## w-aluminium nitride, substitutional titanium on the aluminum site, charge 0, spin 1/2, about Cs symmetry, nucleus: Al with 4 N at 1.88 to 1.90 Å, 3.03 Å from the atom with the most spin, mean of 2 alike
HSE06 results
remark: the isotropic part lacks core polarization
²⁷Al isotropic hyperfine coupling constant: 16.3 MHz
²⁷Al anisotropic hyperfine constant b (A∥ = a + 2b): 0.82 MHz